DFT results

Ca2Pd5SnGe2 (space group P4/mbm) | r²SCAN | imaginary part of the interband dielectric function at 3 eV: 7.7 | imaginary part of the interband dielectric function at 5 eV: 6.6
HfZr3Pd4 (space group Pm) | r²SCAN | plasma frequency: 2.82 eV | vF,rms: 2.76 ×10⁵ m/s | product of resistivity and mean free path: 18.6 ×10⁻¹⁶ Ω m² | minimum plasma energy ħω_p: 2.62 eV | highest plasma frequency ωp in any direction: 3.13 eV | figure of merit ρλ along the optimal transport axis: 15.4 ×10⁻¹⁶ Ω m²